Computed values

## Fe5Si3 in P63/mcm, platinum substitutional on iron (Pt_Fe) (15-fold site), 1 in 20
HSE06 results
density of states within about 0.4 eV of the Fermi energy: 0.241 states/eV per atom
DOS spin polarization near E_F: -22.33 %
total spin magnetic moment of the cell: 42.18 μB
largest atomic spin magnetic moment: 2.791 μB

## La2Rh3Si4Zn in P-4m2, gold substitutional on rhodium (Au_Rh) (5-fold site), 1 in 12
MS0 results
remark: doubtful: it includes the strain energy of another functional's geometry
ΔE_sub: 0.4 eV